When substitutional Pt on the Rh site in RhSi2 (rhodium silicide) (C2/m, No. 12) (1/12 substitution) is calculated with HSE06 (remark: doubtful), the DOS within ~0.4 eV of E_F is 0.180 states/eV per atom.